At the rev-vdW-DF2 level, the band of the Si-O stretch of OH bonded to Si (mixed with the motion of the slab's own bonds; the lower in wavenumber of 2 such; one mode per cell) at the reacting site before the step O-HfI3* + H2O → O-HfI2(OH)* + HI (earlier: HfI4 binds at O-H and loses I as HI) on α-cristobalite SiO2(101) with 4.9 single silanols per nm² (1.6 nm² cell) (remark: such values missed their lab check in r2SCAN+rVV10) shows a harmonic vibrational frequency of 905 1/cm.
According to r2SCAN ΔSCF, the Nb-Ca pair (Nb<sub>Hf</sub>–Ca<sub>Hf</sub>) in m-hafnium(IV) oxide (charge -1, atom: Nb with 7 O at 1.87 to 2.28 Å, part of the defect) (remark: such values missed their lab check, which had only other elements) has a Nb 3d core-level shift with respect to Nb_Hf in the +1 charge state of -0.61 eV, an initial-state contribution to the Nb 3d core-level shift relative to substitutional Nb on the Hf site in charge state +1 of -0.66 eV and a final-state relaxation contribution to the Nb 3d BE shift (reference: Nb on the Hf sublattice at charge +1) of 0.05 eV.
At the r2SCAN+rVV10 level, initially bare α-Al2O3(1-102), after replacing 4.1 O per nm² by S (1.22 nm^2 surface supercell) (remark: from a provisional projection) shows a baseline mean ICOHP per surviving Al–O back bond, prior to modification, surface Al that goes on to bond 1 added S of -4.73 eV and a final-state average ICOHP of the unbroken back bonds to O of surface Al atoms having 1 added S neighbours of -4.50 eV.
According to optB88-vdW//rev-vdW-DF2, the surface reaction NH<sub>2</sub>(ads) + O(ads) → NH(ads) + OH(ads) on Hf/N-terminated HfN(100) (remark: not checked against measurements) has a reaction energy with each species adsorbed separately of 0.45 eV.
According to LAK with a full core hole on r2SCAN geometries, an O atom (neighbours Ga at 1.88 Å (which has 4 O), Zn at 1.98 Å (4 O), In at 2.11 Å (5 O)) in amorphous InGaZnO<sub>4</sub> generated with a cooling rate of 270 K/ps (pristine, quenched model 7, 1 eV broadening, energies calibrated against the measured ZnO peak) (remark: such values missed their lab check; a learned potential made the glass) has a photon energy at which the O K-edge absorption cross section first reaches 0.25 Mb of 531.70 eV, a spectral centroid E<sub>c</sub> of the oxygen K-edge absorption in the range 528 to 548 eV of 538.44 eV, a X-ray absorption peak energy E<sub>p</sub> (O K edge, 1st of 4 peaks) of 532.9 eV, an O K-edge photoabsorption peak location (no. 2 of 4) of 536.3 eV, an O K-edge absorption peak energy (3rd of 4 peaks) of 538.4 eV and an O K-edge NEXAFS peak position (4th of 4) of 545.2 eV.
According to DFT-HSE06, N at an interstitial site (N<sub>i</sub>) in zircon-type hafnium(IV) silicate (in the lowest-lying minimum on its diffusion path) (remark: not checked against measurements) has a charge-state +3 relaxation volume, Fermi level pinned to the valence band edge of 8.9 Å3 and a relaxation volume at charge +3, Fermi level at the bottom of the conduction band of 20.7 Å3.
At the rev-vdW-DF2 level, the band of the antisymmetric Si-H stretch of SiH3 bonded to Ge (2 modes per cell) at the reacting site after the step SiH3CH3(g) → SiH3* + CH3* (at the two atoms of one dimer (bare Si and bare Ge)) on Si(001)-(2×1):H surface (termination intact outside the sites involved) (supercell cross-section 2.4 nm²) (remark: not checked against measurements; the product may have lower forms) shows an IR band intensity per simulation cell (electric field along the surface normal) of 2.6 km/mol.
According to DD-r2SCAN, the H-vacancy pair (H<sub>i</sub>–V<sub>C</sub>) in 4H-carborundum (k-type C site, M = 1 μB (q = +2), M = 0 μB (q = +1), metastable structure at q = +2) (remark: one charge is never the lowest (negative U); such values missed their lab check) has a lattice relaxation energy in charge state +2, starting from the relaxed structure of charge state +1 of 0.86 eV, a dimensionless Huang–Rhys coupling constant S for the defect relaxing in charge state +2 from its charge +1 geometry of 19, an effective phonon energy at charge +2, +2/+1 configuration coordinate of 41 meV, a lattice relaxation energy in charge state +1, starting from the relaxed structure of charge state +2 of 0.84 eV, a dimensionless Huang–Rhys coupling constant S for the defect relaxing in charge state +1 from its charge +2 geometry of 18 and an effective phonon energy at charge +1, +2/+1 configuration coordinate of 44 meV.
At the transition-state theory on rev-vdW-DF2//r2SCAN+rVV10 level, the ligand transfer F* + SOCl2 → Cl* + SOFCl, which hands Cl to a top In atom (originally bonded to 6 F) on InF<sub>3</sub>(01-12) facet (1.17 nm^2 surface supercell) (remark: r2SCAN+rVV10 missed its lab check on barriers; the barrier may be largely the molecule's release from another site) shows a log10 of the gas-surface reaction rate per open site in s⁻¹ at 1 Torr and 150 °C, gas phase as the initial state of 1.8, a log10 of the gas-surface reaction rate per open site in s⁻¹ at 1 Torr and 250 °C, gas phase as the initial state of 1.7, a log10 of the gas-surface reaction rate per open site in s⁻¹ at 1 Torr and 350 °C, gas phase as the initial state of 1.7, a lg(k/s⁻¹) at 150 °C, reactant already adsorbed of 9.1, a lg(k/s⁻¹) at 250 °C, reactant already adsorbed of 9.9 and a lg(k/s⁻¹) at 350 °C, reactant already adsorbed of 10.5.
At the DFT-HSE06 level, the Nb-F pair (Nb<sub>Zr</sub>–F<sub>O</sub>) in monoclinic zirconium(IV) oxide (P2<sub>1</sub>/c, no. 14) (charge +1, spin 1/2, on the O site with 3 Zr at a mean 2.09 Å, about C1 symmetry, nucleus: Zr with 7 O at 2.05 to 2.26 Å, 3.4 Å from the atom with the most spin) shows a spin density integrated over the atom's Voronoi cell of 0.003 electrons, a s-projected spin magnetization within the atom's PAW sphere of 0.002 electrons and a d-projected spin magnetization within the atom's PAW sphere of 0.002 electrons.
At the r2SCAN+rVV10 level, clean InP(110) with adsorbed CF<sub>4</sub> (adsorbed as the whole molecule, 0.68 per square nanometre) (remark: this method missed its lab check) shows an adsorbate binding energy E<sub>b</sub> (more negative = stronger binding) of -0.25 eV.
According to CCSD(T)//ωB97X-D3(BJ), the exchange reaction HfF<sub>4</sub>(g) + BCl<sub>3</sub>(g) → HfClF<sub>3</sub>(g) + BCl<sub>2</sub>F(g) (remark: not checked against measurements; its basis overbinds saddles with such heavy atoms, so the barrier is probably too low) has a ΔH<sub>TS</sub> (298 K, singlet, step 1 of 2, vs. separated reactants) of -13.0 kJ/mol.
According to harmonic transition-state theory on rev-vdW-DF2, the reaction H2O* → OH* + H* on Ru(10-15) precovered with 1.2 chd per nm² (1.69 nm² cell, chd: 1,3-cyclohexadiene) (remark: this method missed its lab check on clean surfaces' barriers; any barrier to entering the layer is left out) has a log10 of the reactive sticking coefficient at 300 °C, neglecting site blocking by the layer of -1.0.
At the ωB97M-V/SMD//B3LYP-D4 level, oxidation of the GeH<sub>3</sub>-H Ge-H bond by H<sub>2</sub>O<sub>2</sub> in F⁻-containing aqueous solution (3 extra waters included explicitly, relative to the preassociated etchant at 1 M, single-step oxidation path) (remark: this method missed its lab check) shows an electronic energy of the pre-reaction complex with respect to the separated reactants of -11.8 kJ/mol and an E<sub>elec</sub>(PC) rel. to isolated reactants of -387.3 kJ/mol.
According to r2SCAN molecular dynamics, the Al primary knock-on atom (PKA) in aluminium nitride (P6<sub>3</sub>mc, no. 186) (wurtzite-type, 192-atom supercell at 0 K, one trajectory, recoil atom 4-fold coordinated by N, launched with 88.7 eV along [-0.73 1 -0.27 -0.28], 43° from head-on with a bonding partner, N atom 3.5 Å along the launch line and 1.0 Å off it) has a residual Al vacancy count of 1, a residual N vacancy count of 0.00, a residual misplaced atom count (interstitial, shifted or anti-site) of 3, a number of replacement atoms (excluding antisites) of 1 and a final PKA displacement of 3.2 Å.
At the rev-vdW-DF2//r2SCAN+rVV10 level, the reaction La(SCH3)3* → La vacancy + La(SCH3)3(g) at a top La atom (originally bonded to 8 Cl) on LaCl<sub>3</sub>(10-10) facet (1.96 nm^2 surface supercell) (remark: not checked against measurements) shows a desorption energy (E<sub>des</sub>) of the etch product of 5.76 eV.